First-principles data

compound & symmetry & system & functional & surface energy per unit area [J/m^2] \\
\hline
AlN & F-43m & (110) surface, 4.6 Å film & r2SCAN & 2.61 \\